Simulation summary

With PBEsol on r²SCAN geometries, we obtain for Na impurity in tantalum mononitride (TaN) [No. 187] (rich limits from the elemental reference phases or the onset of spontaneous vacancy formation, neglecting secondary compound phases) (remark: the same calculation in r2SCAN missed its lab check; a structure wasn't relaxed in its final electronic state; this route is in doubt) an activation energy for Ta-vacancy-mediated diffusion at equilibrium under Ta-rich conditions, referenced to the most stable site of 5.88 eV and an equilibrium Ea for Ta-vacancy-assisted diffusion from the ground-state site, N-rich of 3.22 eV.
Calculations on dissolved Pt in Ta2N [P-31m] (rich limits set by the pure elements or spontaneous vacancies, ignoring other compounds) with r²SCAN (remark: this method missed its lab check; this route is in doubt) yield an activation energy for Ta-vacancy-mediated diffusion at equilibrium under Ta-rich conditions, referenced to the most stable site of 5.72 eV and an equilibrium Ea for Ta-vacancy-assisted diffusion from the ground-state site, N-rich of 4.17 eV.
With optB86b-vdW on r²SCAN geometries, we obtain for dissolved Y in TaC [Fm-3m] (rich limits set by the pure elements or spontaneous vacancies, ignoring other compounds) (remark: the same calculation in r2SCAN missed its lab check) an activation energy for Ta-vacancy-mediated diffusion at equilibrium under Ta-rich conditions, referenced to the most stable site of 8.57 eV and an equilibrium Ea for Ta-vacancy-assisted diffusion from the ground-state site, C-rich of 7.98 eV.
Calculations on Au impurity in tantalum hemicarbide (Ta2C) [No. 164] (rich limits from the elemental reference phases or the onset of spontaneous vacancy formation, neglecting secondary compound phases) with r²SCAN (remark: this method missed its lab check) yield an activation energy for Ta-vacancy-mediated diffusion at equilibrium under Ta-rich conditions, referenced to the most stable site of 7.78 eV and an equilibrium Ea for Ta-vacancy-assisted diffusion from the ground-state site, C-rich of 6.68 eV.